{"formula": "H2O adsorbed on α-cristobalite SiO2(101) with 4.9 Si-CH3 per nm²", "case": "coverage 0.61 per nm², intact", "xc": "r2SCAN+rVV10", "deformation energy of the surface [eV]": 0.04, "deformation energy of the adsorbate [eV]": 0.01, "interaction energy of the deformed adsorbate and surface [eV]": -0.45, "nonlocal dispersion term of the adsorption energy [eV]": -0.12, "zero-point energy change on adsorption [eV]": 0.09, "highest harmonic wavenumber of the adsorbate [cm-1]": 3799}
{"formula": "NiCl2(10-14)", "case": "ligand transfer Cl* + CF3COOH → CF3COO* + HCl, which hands CF3COO to a top Ni atom (originally bonded to 5 Cl), 1.44 nm² cell", "xc": "transition-state theory on HSE06-D3(BJ)//r2SCAN+rVV10", "remark": "r2SCAN+rVV10 missed its lab check on barriers; a lower path may exist; the products lie above the transition state", "log10 of the rate of crossing the barrier in s⁻¹ (from the gas at 1 Torr, per free site, 150 °C)": -2.2, "log10 of the rate of crossing the barrier in s⁻¹ (from the gas at 1 Torr, per free site, 250 °C)": -1.7, "log10 of the rate of crossing the barrier in s⁻¹ (from the gas at 1 Torr, per free site, 350 °C)": -1.4, "log10 of the rate constant of crossing the barrier in s⁻¹ (from the adsorbed state, 150 °C)": 1.1, "log10 of the rate constant of crossing the barrier in s⁻¹ (from the adsorbed state, 250 °C)": 3.3, "log10 of the rate constant of crossing the barrier in s⁻¹ (from the adsorbed state, 350 °C)": 4.9}
{"formula": "CH₃OH(ads) → CH₂OH(ads) + H(ads) on Si-terminated NbSi₂(10-12)", "xc": "harmonic transition-state theory on RPBE//rev-vdW-DF2", "log10 of the forward rate constant in s⁻¹ (200 °C)": 0.2, "log10 of the forward rate constant in s⁻¹ (300 °C)": 2.3, "log10 of the forward rate constant in s⁻¹ (400 °C)": 3.9, "log10 of the backward rate constant in s⁻¹ (300 °C, per site at unit coverages)": 2.0, "log10 of the reaction probability per collision from the gas (300 °C)": -13.7}
{"formula": "Ni(CH₂CHCH₂)₂ adsorbed on the Si-terminated NiSi₂(111) surface", "xc": "detailed balance with unit sticking on r2SCAN+rVV10//rev-vdW-DF2", "remark": "the same calculation in rev-vdW-DF2 missed its lab check on binding energies", "log10 of the desorption rate constant in s⁻¹ (200 °C)": -14.9, "log10 of the desorption rate constant in s⁻¹ (300 °C)": -9.2, "log10 of the desorption rate constant in s⁻¹ (400 °C)": -5.2}